Task: estimate the PBEsol result for chemical (antisite) disorder in cubic cobalt monoaluminide (Pm-3m, No. 221) (Bragg–Williams order parameter 0.75, with 1 for perfect order and 0 for complete disorder, initialized ferromagnetically) (remark: from only two cells).
Answer: mean size of an atom's magnetic moment 0.24 μB and largest size of an atom's magnetic moment 1.74 μB